DFT results

Crystal & System & Functional & Remark & Result \\
\hline
gallium zinc oxide (amorphous, 1 Ga per 1 Zn) & Zn atom (bonded to 4 O at 1.94 to 2.17 Å), undefected host, quenched structure no. 8 & r²SCAN & such values missed their lab check; a learned potential made the glass & ⁶⁷Zn NMR quadrupolar coupling parameter C_Q 22.1 MHz; electric-field-gradient (EFG) asymmetry η 0.31 \\
amorphous InGaZnO$_{4}$ & Zn atom (bonded to 5 O; 3.57 Å from the defect) at an O vacancy holding one H (charge -1; as H on metal; the missing O was bonded to 3 In and 1 Zn; nearest metals In at 2.1 Å, In at 2.1 Å, In at 2.4 Å, Zn at 2.4 Å and Zn at 3.0 Å) & LAK on r2SCAN geometries & such values missed their lab check; a learned potential made the glass; it may ionize in a larger cell; metals trap two of the electrons, and in HSE06 such forms are almost never as stable as charge +1 & ⁶⁷Zn NMR quadrupolar coupling parameter C_Q 28.5 MHz \\
gallium zinc oxide (amorphous, 5 Ga per 1 Zn) & Zn atom (bonded to 5 O; 3.14 Å from the defect) at an O vacancy (charge +2; the missing O was bonded to 3 Ga; nearest metals Ga at 2.2 Å, Ga at 2.5 Å, Ga at 2.6 Å, Ga at 3.1 Å and Zn at 3.1 Å) & r²SCAN & such values missed their lab check; a learned potential made the glass & ⁶⁷Zn NMR quadrupolar coupling parameter C_Q 9.3 MHz; electric-field-gradient (EFG) asymmetry η 0.10 \\
indium zinc oxide (amorphous, 1 In per 5 Zn) & Zn atom (bonded to 4 O at 1.94 to 1.98 Å), undefected host, quenched structure no. 6 & r²SCAN & such values missed their lab check; a learned potential made the glass & ⁶⁷Zn NMR quadrupolar coupling parameter C_Q 9.1 MHz; electric-field-gradient (EFG) asymmetry η 0.77 \\
indium zinc oxide (amorphous, 2 In per 1 Zn) & Zn atom (bonded to 4 O; 4.00 Å from the defect) at an O vacancy holding one H (charge +1; as H on metal; the missing O was bonded to 4 In; nearest metals In at 2.1 Å, In at 2.2 Å, In at 2.4 Å, In at 2.8 Å and Zn at 3.7 Å) & HSE06 on r2SCAN geometries & such values missed their lab check; a learned potential made the glass; the structure isn't a minimum in HSE06 & ⁶⁷Zn NMR quadrupolar coupling parameter C_Q 21.8 MHz \\
amorphous InGaZnO_x (In/Ga/Zn molar ratio 5/1/6) & Zn atom (bonded to 4 O at 1.97 to 2.03 Å), undefected host, quenched structure no. 6 & r²SCAN & such values missed their lab check; a learned potential made the glass & ⁶⁷Zn NMR quadrupolar coupling parameter C_Q -8.2 MHz; electric-field-gradient (EFG) asymmetry η 0.20 \\
amorphous Ga-Zn oxide (Ga:Zn = 1:2) & Zn atom (bonded to 4 O; 2.80 Å from the defect) at interstitial H (charge +1; as a hydroxyl; nearest metals Zn at 2.5 Å, Zn at 2.5 Å, Zn at 2.5 Å, Zn at 2.8 Å and Zn at 2.8 Å) & LAK on r2SCAN geometries & such values missed their lab check; a learned potential made the glass & ⁶⁷Zn NMR quadrupolar coupling parameter C_Q -16.2 MHz \\
amorphous In-Ga-Zn oxide (In:Ga:Zn = 2:1:3) & Zn atom (bonded to 4 O at 1.93 to 1.99 Å), defect-free, quenched sample 5 & HSE06 on r2SCAN geometries & such values missed their lab check; a learned potential made the glass & ⁶⁷Zn NMR quadrupolar coupling parameter C_Q -8.4 MHz \\
indium zinc oxide (amorphous, 1 In per 2 Zn) & Zn atom (bonded to 4 O at 1.92 to 2.09 Å), undefected host, quenched structure no. 6 & HSE06 on r2SCAN geometries & such values missed their lab check; a learned potential made the glass & ⁶⁷Zn NMR quadrupolar coupling parameter C_Q -24.8 MHz \\
gallium zinc oxide (amorphous, 2 Ga per 1 Zn) & Zn atom (bonded to 4 O at 1.92 to 1.96 Å), undefected host, quenched structure no. 5 & r²SCAN & such values missed their lab check; a learned potential made the glass & ⁶⁷Zn NMR quadrupolar coupling parameter C_Q -6.5 MHz; electric-field-gradient (EFG) asymmetry η 0.48 \\
amorphous InGaZnO_x (In/Ga/Zn molar ratio 1/4/1) & Zn atom (bonded to 4 O; 2.72 Å from the defect) at interstitial H (charge -1; as H on metal; nearest metals Ga at 1.7 Å, Ga at 1.8 Å, Ga at 2.6 Å, Zn at 2.7 Å and In at 3.1 Å) & HSE06 on r2SCAN geometries & such values missed their lab check; a learned potential made the glass; usually not the lowest form at this charge; the sign means little, as η is near 1 & ⁶⁷Zn NMR quadrupolar coupling parameter C_Q 25.7 MHz \\
gallium zinc oxide (amorphous, 1 Ga per 5 Zn) & Zn atom (bonded to 5 O; 3.40 Å from the defect) at interstitial H (charge -1; as a hydroxyl; nearest metals Zn at 2.5 Å, Zn at 2.6 Å, Zn at 2.7 Å, Zn at 2.8 Å and Zn at 2.9 Å) & r²SCAN & such values missed their lab check; a learned potential made the glass; metals trap two of the electrons, and in HSE06 such forms are almost never as stable as charge +1; includes a lasting rearrangement of the glass; the sign means little, as η is near 1 & ⁶⁷Zn NMR quadrupolar coupling parameter C_Q -19.4 MHz; electric-field-gradient (EFG) asymmetry η 0.95 \\
indium zinc oxide (amorphous, 1 In per 1 Zn) & Zn atom (neighbours O at 1.97, 2.04 and 2.04 Å; H at 1.58 Å; nearest metal Zn at 2.76 Å; 1.58 Å from the defect) at an O vacancy holding one H (charge -1; as H on metal; the missing O was bonded to 1 In and 2 Zn; nearest metals Zn at 1.8 Å, In at 2.4 Å, Zn at 2.4 Å, In at 3.4 Å and Zn at 3.7 Å) & LAK on r2SCAN geometries & such values missed their lab check; a learned potential made the glass; it may ionize in a larger cell; metals trap two of the electrons, and in HSE06 such forms are almost never as stable as charge +1 & ⁶⁷Zn NMR quadrupolar coupling parameter C_Q -23.7 MHz; electric-field-gradient (EFG) asymmetry η 0.08 \\
amorphous InGaZnO_x (In/Ga/Zn molar ratio 1/3/6) & Zn atom (with a share of the trapped electrons; neighbours O at 1.94, 1.95 and 2.01 Å; nearest metal In at 2.56 Å; 3.58 Å from the defect) at interstitial H (charge -1; as a hydroxyl; nearest metals Zn at 2.3 Å, Zn at 2.4 Å, Ga at 2.6 Å, Zn at 2.6 Å and In at 3.0 Å) & LAK on r2SCAN geometries & such values missed their lab check; a learned potential made the glass; metals trap two of the electrons, and in HSE06 such forms are almost never as stable as charge +1; includes a lasting rearrangement of the glass & ⁶⁷Zn NMR quadrupolar coupling parameter C_Q 14.0 MHz; electric-field-gradient (EFG) asymmetry η 0.35 \\
amorphous InGaZnO_x (In/Ga/Zn molar ratio 4/2/3) & Zn atom (neighbours O at 1.91, 1.97 and 2.14 Å; H at 1.64 Å; nearest metal In at 3.03 Å; 1.64 Å from the defect) at an O vacancy holding one H (charge -1; as H on metal; the missing O was bonded to 1 In, 1 Ga and 2 Zn; nearest metals Zn at 1.6 Å, Ga at 1.7 Å, Zn at 2.0 Å, In at 2.6 Å and Zn at 3.2 Å) & HSE06 on r2SCAN geometries & such values missed their lab check; a learned potential made the glass; it may ionize in a larger cell; metals trap two of the electrons, and in HSE06 such forms are almost never as stable as charge +1 & ⁶⁷Zn NMR quadrupolar coupling parameter C_Q 24.3 MHz; electric-field-gradient (EFG) asymmetry η 0.78 \\
amorphous InGaZnO_x (In/Ga/Zn molar ratio 1/1/2) & Zn atom (bonded to 3 O and 1 H; to 4 O without the defect; 1.72 Å from the defect) at an O vacancy holding one H (charge +1; as H on metal; the missing O was bonded to 1 Ga and 3 Zn; nearest metals Zn at 1.8 Å, Zn at 1.8 Å, Zn at 2.2 Å, Ga at 2.7 Å and Zn at 3.3 Å) & HSE06 on r2SCAN geometries & such values missed their lab check; a learned potential made the glass & ⁶⁷Zn NMR quadrupolar coupling parameter C_Q 25.4 MHz \\